Computed values

A Zn atom (bonded to 3 O; 2.95 Å from the defect) at interstitial H (charge -1; as a hydroxyl; nearest metals Ga at 2.4 Å, Zn at 2.4 Å, Ga at 2.6 Å, In at 2.8 Å and Zn at 2.9 Å) in amorphous In-Ga-Zn oxide (In:Ga:Zn = 2:2:1) was studied in HSE06 on r²SCAN geometries (remark: such values missed their lab check; a learned potential made the glass; it may ionize in a larger cell; metals trap two of the electrons, and in HSE06 such forms are almost never as stable as charge +1), where its electric quadrupole interaction constant C_Q(⁶⁷Zn) equals 47.5 MHz.
Interstitial F in zinc-blende InP [F-43m] was studied in DD-RSH-CAM (remark: a lower state may be missing; this method missed its lab check), where its charge-state transition level (+/-) referenced to the VBM equals 0.36 eV and its charge-state transition level (+/-) under the CBM equals 1.09 eV.
Mo(NMe2)4 adsorbed on bare Co(0001) (0.68 intact molecules per nm²) was studied in r²SCAN+rVV10 (remark: this method missed its lab check), where its adsorbate binding energy Eb (more negative = stronger binding) equals -2.94 eV.
The removal of one surface atom as AlF(g) on initially bare Al(111), after adsorbing 1.2 F per nm² (0.83 nm² cell) was studied in rev-vdW-DF2//r²SCAN+rVV10 (remark: not checked against measurements; an upper bound), where its energy of removal at the most favourable site found, using surface ligands where any are needed equals 1.92 eV.
Within DD-RSH-CAM, Br substituting for O (BrO) in α-gallia is found to have a d_min(Br–Ga), q = +1 of 2.28 angstrom and a distance of the Br atom from the lattice site, charge +1 of 0.18 angstrom.
Within rev-vdW-DF2, the band of the Si-O stretch of OH bonded to Si (mixed with the bend of OH bonded to Si; motion of the slab's own bonds; the higher in wavenumber of 2 such; one mode per cell) at the reacting site after the step O-H* + SiH3(NiPr2) → O-SiH3* + HNiPr2 on amorphous SiO2 with a surface OH density of 4.1 nm⁻² (simulation cell of 1.5 nm²) (remark: such values missed their lab check in r2SCAN+rVV10; one small patch, and a learned potential made the glass; the product may have lower forms) is found to have a harm. freq. of 1037 cm⁻¹.
Within HSE06 ΔSCF, an Al atom (bonded to 4 N at 1.89 to 1.91 Å; 6.0 Å into the Al0.25Ga0.75N from the interface at the Ga face (0001) of Al0.25Ga0.75N) in a stack of Al2O3 on Al0.25Ga0.75N(0001) (remark: atoms' shifts narrowly missed their lab check; one small model of the interface; the glass has partly ordered; the frozen core made Al's shifts 12% off in test molecules) is found to have an Al 2p core-level shift with respect to the mean binding energy in the Al0.25Ga0.75N interior of -0.02 eV.
Within HSE06 hybrid DFT, interstitial Li next to interstitial O in diamond cubic Si [Fd-3m] (in its lowest form at each charge) is found to have a charge-state +1 relaxation volume, Fermi level pinned to the valence band edge of 17.5 Å3, an Ω_rel for q = +1 with EF at the conduction-band minimum of 14.7 Å3, a strain derivative of the defect formation energy, dE_f/dε, for biaxial tension in the (001) plane, q = +1, EF at the VBM of -135 meV/%, a lowest slope of formation energy vs. tensile strain among defect orientations, uniaxial stress along [110], charge +1, Fermi level at the valence band maximum of -114 meV/% and a formation energy change per unit tensile strain under [110] uniaxial stress, highest value over orientations, q = +1, EF at the valence band maximum of -13 meV/%.
Within DD-PBE0 on HSE06 geometries, a missing C atom (VC) in 4H-carborundum [P6_3mc] (4H polytype, charge -1, spin 1/2, on the quasi-cubic site of C, about Cs symmetry, nucleus: C with 4 Si at 1.88 to 1.89 Å, 4.79 Å from the atom with the most spin, mean of 2 alike) is found to have an A_iso(¹³C) of 6.94 MHz, a dipolar ¹³C hyperfine coupling constant T (A∥ = a_iso + 2T) of 1.19 MHz and a Voronoi spin population of the atom of 0.012 electrons.
a freestanding 2H-phase WS2 monolayer with one S atom replaced by W under 2% in-plane biaxial compression was studied in HSE06 hybrid DFT, where its favoured charge state q for EF in the middle of the gap equals 0.00 e, its upper limit of the stable charge-state range equals 1 e and its most negative thermodynamically stable charge equals -1 e.
The 96 O atoms in amorphous 1:3:2 indium-gallium-zinc oxide (quenched, defect-free, sample ID 3) was studied in r2SCAN meta-GGA (remark: not checked against measurements; a learned potential made the glass), where its initial-state O 1s core-electron binding energy (CEBE) relative to the mean of all O atoms, averaged across the 17 with bonds to 2 Ga and 1 Zn equals -0.01 eV, its initial-state O 1s core-electron binding energy (CEBE) relative to the mean of all O atoms, averaged across the 7 with bonds to 2 Ga and 2 Zn equals 0.27 eV, its mean O 1s core-level binding-energy shift in the initial-state approximation for the 7 sites bonded to 3 Ga, with respect to the mean of all O sites equals 0.01 eV, its initial-state O 1s core-electron binding energy (CEBE) relative to the mean of all O atoms, averaged across the 4 with bonds to 3 Ga and 1 Zn equals 0.34 eV, its initial-state O 1s core-electron binding energy (CEBE) relative to the mean of all O atoms, averaged across the 8 with bonds to 1 Ga and 2 Zn equals -0.26 eV and its initial-state O 1s core-electron binding energy (CEBE) relative to the mean of all O atoms, averaged across the 4 with bonds to 2 In and 1 Ga equals -0.09 eV.
Within transition-state theory on r²SCAN+rVV10, the reaction O-H* + MoCl5 → O-MoCl4* + HCl at a full inhibitor layer of hexafluoroacetylacetone (enol) (bound by Hhfac + OH* → C5HO2F6* + H2O; 2.7 per nm²), less one molecule per cell, on a-Al2O3 (7.2 OH/nm²) (1.11 nm² slab cell, gas phase at 10 Pa) (remark: not checked against measurements; one patch of a glass that a learned potential made; the slab has a lower form; with estimated vibrations) is found to have a log10 of the net rate per site in s⁻¹ at 250 °C, ignoring competing reactions of 1.2, a log10 of the net rate per site in s⁻¹ at 400 °C, ignoring competing reactions of 0.5 and a log10 of the net rate per site in s⁻¹ at 550 °C, ignoring competing reactions of 0.1.
the gas-phase dissociative ionization e⁻ + V(O)Me3 → VMe3⁺ (rearranged) + O + 2 e⁻ was studied in PBE0-D3(BJ)//ωB97X-D3(BJ) (remark: not checked against measurements), where its thermodynamic threshold (T = 0 K) equals 12.81 eV.
Within LAK on r²SCAN geometries, an O atom (neighbours Ga at 1.86 Å (which has 4 O), In at 2.18 Å (4 O), In at 2.19 Å (5 O), Zn at 2.22 Å (4 O); 2.68 Å from the defect) at an O vacancy holding one H (charge +1; as H on metal; the missing O was bonded to 2 Ga and 1 Zn; nearest metals Ga at 1.8 Å, Zn at 1.9 Å, Ga at 2.6 Å, Ga at 2.7 Å and Ga at 3.7 Å) in amorphous 2:1:1 indium-gallium-zinc oxide (remark: such values missed their lab check; a learned potential made the glass) is found to have a ¹⁷O C_Q of 3.32 MHz and an EFG tensor asymmetry of 0.73.
the gas-phase reaction CoOF2⁻ → CoF2 + O⁻ was studied in ωB97M-V//ωB97X-D3(BJ) (remark: not checked against measurements; unsure, as CCSD(T) disagrees), where its fragmentation energy at 0 K equals 4.38 eV.
the dissociative attachment of a free electron to BF2Br (gas phase, products BFBr⁻ and F) was studied in r²SCAN-D4//ωB97X-D3(BJ) (remark: not checked against measurements), where its thermodynamic threshold (T = 0 K) equals 5.62 eV.
ε-dititanium nitride was studied in RPBE + Boltzmann transport (remark: the same calculation in r2SCAN missed its lab check), where its electron-phonon resistivity at 373 K along [100] equals 51.8 uOhm cm, its ρph along the c axis at 373 K equals 19.1 uOhm cm and its phonon-limited electrical resistivity at 373 K, averaged over directions equals 33.0 uOhm cm.
Within PBEsol (partly with r²SCAN force constants) + T-matrix and Boltzmann transport, As on Zr's site in monoclinic ZrO2 [P21/c] (charge -1, no free-carrier scattering, 1e20 defects/cm³, averaged over directions) (remark: the same calculation in r2SCAN missed its lab check on dopants that give free carriers; the defect's scattering is probably a little low; the host's anharmonic force constants fit less well than usual) is found to have a κ_lat at room temperature with boundary scattering (L = 20 nm) of 4.77 W/m·K, a κ_lat at room temperature with boundary scattering (L = 100 nm) of 6.94 W/m·K and a κ_lat at room temperature with boundary scattering (L = 1000 nm) of 9.07 W/m·K.
Within r²SCAN+rVV10//rev-vdW-DF2, TiCl4 adsorbed on Si-terminated C54-TiSi2(111) (remark: the same calculation in rev-vdW-DF2 missed its lab check) is found to have an adsorption energy ΔE_ads (exothermic negative) of -0.77 eV and an E_form (ref. Ti(s), HCl(g), H2(g)) of -5.81 eV.
the gas-phase reaction Te(OtBu)2 + NH3 → Te(NH2)(OtBu) + tBuOH was studied in ωB97M(2)//PBE0-D3(BJ) (remark: not checked against measurements), where its 298 K reaction enthalpy equals 13.4 kJ mol⁻¹.
Within rev-vdW-DF2, LaCp3 adsorbed on bare Cu(111) (coverage 1.14 per nm², intact) (remark: at best metastable, as a reacted form is lower in r2SCAN+rVV10) is found to have a shortest interfacial La-Cu bond, adsorbate La to substrate Cu of 3.42 angstrom.
Within HSE06 on r²SCAN geometries, an O atom (bonded to 4 In; 3.07 Å from the defect) at interstitial H (charge -1; as H on metal; nearest metals In at 1.9 Å, In at 2.2 Å, In at 2.5 Å, In at 3.4 Å and In at 3.6 Å) in amorphous 10:1:1 indium-gallium-zinc oxide (remark: such values missed their lab check; a learned potential made the glass; usually not the lowest form at this charge; includes a lasting rearrangement of the glass; the sign means little, as η is near 1) is found to have a ¹⁷O C_Q of -2.24 MHz.
The reaction ZrCl* + 3 F* → Zr vacancy + ZrF3Cl(g) at a top Zr atom (originally bonded to 6 F) on amorphous-phase ZrF4 (cell area 1.39 nm²) was studied in rev-vdW-DF2//r²SCAN+rVV10 (remark: not checked against measurements; one site of one small amorphous model), where its energy required for desorption of the etch product equals 2.34 eV.
Within PBE0-D3(BJ), the gas-phase reaction Zn(iPr-amd)2 + H2O → Zn(OH)(iPr-amd) + HiPr-amd (iPr-amd: N,N'-diisopropylacetamidinato) (remark: not checked against measurements) is found to have a 298 K reaction enthalpy of 50.7 kJ mol⁻¹ and a ΔS_rxn at 298 K and 1 bar of 59 J/(mol K).
MoCl5 adsorbed on a full inhibitor layer of pinacolborane (bound by HBpin + H* → BC6H12O2* + H2; 1.7 per nm²), less one molecule per cell, on amorphous Si3N4 with 4.3 NH2 and 4.3 NH per nm² (1.16 nm² cell) was studied in transition-state theory on optB88-vdW//r²SCAN+rVV10 (remark: not checked against measurements; one patch of a glass that a learned potential made; the slab has a lower form; with estimated vibrations), where its activation energy for molecular desorption from the Arrhenius equation at 400 °C equals 1.69 eV, its log10 of the rate constant for non-dissociative desorption in s⁻¹ at 250 °C equals 3.4, its log10 of the rate constant for non-dissociative desorption in s⁻¹ at 400 °C equals 7.1 and its log10 of the rate constant for non-dissociative desorption in s⁻¹ at 550 °C equals 9.4.
Within LAK + Boltzmann transport with a constant mean free path, AgSbTe2 [P4/mmm] (r2SCAN structure) (remark: not checked against measurements; without dispersion, so weakly bound layers or chains may lie too far apart; the lattice has imaginary phonons at 295 K in one or more functionals) is found to have a [ρ(B) − ρ(0)]/ρ(0) (orbital, B ⊥ J, mean of three axes, Bλ = 100 T nm) of 6.6 %, a [ρ(B) − ρ(0)]/ρ(0) (orbital, B ⊥ J, mean of three axes, Bλ = 1000 T nm) of 190 %, a longitudinal orbital magnetoresistance Δρ/ρ at Bℓ = 100 T nm, averaged over three axes of 2.6 % and a longitudinal orbital magnetoresistance Δρ/ρ at Bℓ = 1000 T nm, averaged over three axes of 41 %.
monoclinic PtI3 (platinum triiodide) [C2/c] was studied in rev-vdW-DF2, where its maximum phonon frequency without LO-TO splitting equals 179 cm⁻¹, its zero-point energy equals 0.018 eV atom⁻¹ and its molar vibrational entropy at 298 K (per mole of formula units) equals 193.7 J/(mol K).
oxygen vacancy (V_O) close to the interface between amorphous SiO2 and amorphous InGaZnO4 (model 2) (z = 5.5 Å into a-InGaZnO4 (z = 0 at interface 2), bonding neighbors: 3 Ga, 1 In) was studied in HSE06 hybrid DFT (remark: one site in one model; one charge is only metastable; the glass itself may hold the carrier; not converged with the cell's size; a lower structure may be missing; this method missed its lab check), where its defect level (+2/0) above EV of a-InGaZnO4 equals 3.26 eV, its (+2/0) charge transition level below the CBM of amorphous InGaZnO4 equals -0.64 eV, its defect level (+2/0) above EV of a-SiO2 equals 4.01 eV and its (+2/0) charge transition level below the CBM of amorphous SiO2 equals 3.46 eV.
Within rev-vdW-DF2, adsorbed cyclo[C(CH3)(SiCl3)CHCHCHCH] on the Si-terminated PtSi(011) surface (axes b < a < c) (remark: this method missed its lab check on binding energies) is found to have a Gibbs adsorption energy within the harmonic approximation at 200 °C and 10 Pa of -0.30 eV, a Gibbs adsorption energy within the harmonic approximation at 300 °C and 10 Pa of 0.01 eV and a Gibbs adsorption energy within the harmonic approximation at 400 °C and 10 Pa of 0.32 eV.
Within RPBE//rev-vdW-DF2, CH3CHC adsorbed on Si-terminated ZrSi2(021) (axes c < a < b) (remark: the same calculation in rev-vdW-DF2 missed its lab check) is found to have a formation energy (reference species: CH4(g), H2(g)) of 3.60 eV.
Within optB88-vdW//rev-vdW-DF2, AlH(CH3)2* dissociation into AlH(CH3)* and CH3* on the Al/Ir-terminated IrAl(110) surface (remark: the same calculation in rev-vdW-DF2 missed its lab check; a bond is so stretched that an adsorbate may be little more than its pieces; it probably has a faster way to split) is found to have an Ea from the adsorbed reactant of 0.42 eV.
Within one-shot HSE06 on r²SCAN+rVV10 orbitals and geometries, a t-Hf0.5Zr0.5O2 (112) slab in vacuum (P42/nmc, 8 cation layers) (indexed on a 3.6 × 3.6 × 5.2 Å cell, Hf and Zr in alternate planes, with 1 × (3 O replaced by 2 N) on each face per 37 Å² cell) (remark: not checked against measurements) is found to have a parent bulk phase energy with the monoclinic (P21/c) bulk set to zero of 125.9 meV per cation.